{"compound": "amorphous InGaZnO4", "system": "Ga atom (bonded to 5 O; 2.71 Å from the defect) at an O vacancy (charge +2; the missing O was bonded to 1 In, 1 Ga and 1 Zn; nearest metals Ga at 2.3 Å, In at 2.5 Å, Zn at 2.7 Å, Ga at 2.7 Å and Ga at 3.2 Å)", "method": "r2SCAN meta-GGA", "remark": "not checked against measurements; a learned potential made the glass; without the cell's charged background, about 0.2 eV higher per unit of positive charge; with the core hole its sign may differ", "initial-state contribution to the Ga 1s binding energy shift from the average over Ga atoms in the defect-free film [eV]": 0.27, "Ga 1s BE shift (initial state only, same atom, defective minus pristine) [eV]": 0.16}
{"compound": "amorphous SiO2 with 4.1 OH per nm², carrying the product of O-H* + Mo(PhEt)2 → O-Mo(PhEt)(PhEt·H)*", "system": "reaction Mo(PhEt)(PhEt·H)* + H2 → MoH(PhEt)* + PhEt·H2, lateral cell area: 1.45 nm²", "method": "rev-vdW-DF2//r2SCAN+rVV10", "remark": "not checked against measurements; a lower path may exist; one patch of a glass that a learned potential made; the precursor's own reaction is doubtful; the slab has a lower form", "Ea from the adsorbed state [eV]": 0.88, "ETS − E(separated reactants) [eV]": 0.81}